Calculated properties

1. Ga<sub>2</sub>Ti<sub>7</sub>O<sub>6</sub> (C2/m), dilute Co dopant: r2SCAN meta-GGA (remark: it replaces Ga) solution energy referenced to the solute chemical potential at saturation 0.82 eV, solute misfit volume -2.0 Å³ per solute atom, solute magnetic moment 1.7 Bohr magnetons
2. YB4 (P4/mbm), dilute Al solute: r2SCAN meta-GGA (remark: it replaces Y) solution energy referenced to the solute chemical potential at saturation 2.01 eV, solute misfit volume -0.4 Å³ per solute atom
3. CrB-type YGe, dilute Ga dopant: r2SCAN meta-GGA (remark: it replaces Ge) solution energy referenced to the solute chemical potential at saturation 0.01 eV, solute misfit volume 1.8 Å³ per solute atom
4. D024 ZrPd<sub>3</sub>, dilute Si dopant: r2SCAN meta-GGA (remark: it replaces Zr) solution energy referenced to the solute chemical potential at saturation 1.13 eV, solute misfit volume -6.9 Å³ per solute atom
5. Ta<sub>3</sub>Ni<sub>20</sub>B<sub>6</sub> (Fm-3m), dilute Mg dopant: r2SCAN meta-GGA (remark: it replaces Ta) solution energy referenced to the solute chemical potential at saturation 0.03 eV, solute misfit volume 0.2 Å³ per solute atom
6. Ti<sub>2</sub>GeSi<sub>3</sub> (C222<sub>1</sub>), dilute Ru dopant: r2SCAN meta-GGA (remark: it replaces Ti) solution energy referenced to the solute chemical potential at saturation 0.73 eV, solute misfit volume -5.3 Å³ per solute atom
7. cubic Ti<sub>3</sub>Sb, dilute Bi dopant: r2SCAN meta-GGA (remark: it replaces Sb) solution energy referenced to the solute chemical potential at saturation 0.04 eV, solute misfit volume 3.4 Å³ per solute atom
8. 211 MAX phase vanadium aluminum carbide, dilute Si dopant: r2SCAN meta-GGA (remark: it replaces Al) solution energy referenced to the solute chemical potential at saturation 0.31 eV, solute misfit volume -3.3 Å³ per solute atom